1. AlB4Mg in #191: GGA-PBEsol ΔEf -0.16 eV atom⁻¹
2. FeNi4Pd2Pt in #6: GGA-PBEsol (remark: doubtful: it relaxed to a cell whose proportions differ from the given one's by over 8%) V/N 12.3 Å^3/atom
3. GaPdZr6 in #200: r²SCAN density of states N(E) averaged over approximately EF ± 0.2 eV 1.113 states/eV per atom
4. silicon monosulfide in #36, +2.25% [100] uniaxial strain, lateral dimensions fixed: r2SCAN+D3(BJ) E(ε) − E(0) 6.072 meV atom⁻¹, axial stress under uniaxial loading (tensile positive) 3.846 GPa
5. C10H2I2O2S2 in P21/c: r2SCAN+D4 calculated bandgap 1.16 eV
6. AsCaInS in #160: HSE average electron effective mass 0.09 m_0
7. O10P2TaV in #99, external pressure of 4 GPa: DD-RSH-CAM calculated bandgap 4.32 eV
8. BIn5P6 in #12: TM V/N 19.1 Å^3/atom
9. wolframite-type scandium tantalate, under uniaxial strain of +2.4% in the [010] direction: HSE longest Ta–X distance (X = first-shell neighbor) 2.140 Å
10. ordered Zn0.375Cd0.625Se0.5Te0.5 in #8: TPSS (remark: doubtful: it includes the strain energy of another functional's geometry) ΔEf -0.48 eV atom⁻¹
11. TiAl3-type InPd3 in #139: GGA-PBEsol ΔEf -0.46 eV atom⁻¹
12. PbSe5Sn4 in #87, under uniaxial strain of -1.2% in the [100] direction: PET-MAD-S 1.6 (machine-learned potential) E(ε) − E(0) 1.032 meV atom⁻¹, axial stress under uniaxial loading (tensile positive) -0.956 GPa
13. MnO8Ta3 in #8: r²SCAN (remark: not the ground state) ΔEf -2.81 eV atom⁻¹
14. NbIrCoCu in F-43m: GGA-PBEsol density of states N(E) averaged over approximately EF ± 0.2 eV 0.356 states/eV per atom, mean Fermi velocity ⟨vF⟩ 3.181 10⁵ m/s
15. 1T''-vanadium ditelluride, (010) biaxial strain, ε = -1%: r2SCAN+D3(BJ) unit-cell parameter a 14.16 Å, b 3.596 Å, unit cell dimension c 9.035 Å, mass density 7.091 g/cm^3, average nearest-neighbor distance ⟨dNN⟩ 2.612 Å, distance from vanadium to the closest atom in its first coordination shell 2.533 Å
16. Hf4NbC5 in I4/m: SevenNet-l3i5 (machine-learned potential) (remark: without LO-TO splitting) top zone-centre optical mode 623 cm⁻¹